Calculated properties

Ca2Ir2GeSi [P4mm], neutral H interstitial, 24-atom cell | vdW-DF2 | density of states within about 0.4 eV of the Fermi level: 0.441 states/eV per atom
orthorhombic RuFeSi [Cmcm, orthorhombic] | PBEsol+DMFT | calculated band gap: 0.00 eV
GaVO4 [P2/c] | PET-MAD-S 1.6+D3(BJ) (machine-learned potential) | volume: 9.6 Å³ per atom
AuCu2In4 [C2/m], (100) surface, 10.7 Å film | r2SCAN meta-GGA | mean distance to the nearest neighbour: 2.648 Å | distance between the film's outermost nuclei: 10.07 Å | shortest distance between two atoms: 2.579 Å
(001)-oriented tetragonal Ag3Te2 surface [P-42_1m, tetragonal], 20.5 Å thick | r2SCAN meta-GGA | calculated band gap: 0.00 eV
C-type lutetium disilicate, Ir substituting for Lu, 1/6 substitution | HSE06 hybrid DFT | substitution energy: 9.34 eV
ScBi2SbSe6 [Cm], sheet, 1 layer | r2SCAN+D3(BJ) | cleavage energy: 0.32 J/m²
trigonal PtSnTa2Se8 [P3m1, trigonal] | rev-vdW-DF2 | density of states within about 0.4 eV of the Fermi level: 0.348 states/eV per atom
(010)-oriented wolframite-type gallium orthoniobate surface, 11.1 Å thick | WC | ionization potential: 7.35 eV
tetragonal WPt14Pd [P4/mmm, tetragonal], neutral W-on-Pt antisite (site 2 of 5), supercell of 32 atoms | r2SCAN meta-GGA | density of states within about 0.4 eV of the Fermi level: 1.068 states/eV per atom
tetragonal YRhPt2 [P4/mmm, tetragonal], neutral native Y interstitial, supercell size: 32 atoms, reference: pure elements | r2SCAN+SOC (remark: doubtful: it includes the strain energy of another functional's geometry) | formation energy: 1.93 eV
tetragonal Pt2Pd3 [I4/mmm, tetragonal], Li substituting for Pd (next to 8 Pd and 4 Pt), 1/15 substitution | r2SCAN meta-GGA | substitution energy: -1.25 eV